Simulation summary

HSE06@PBE run on InGaAlAs3 (Pmn21) finished: calculated bandgap = 1.45 eV